{"compound": "K3Cu3P2", "space_group": "R-3m", "method": "r2SCAN meta-GGA", "net moment [μB per atom]": 0.0}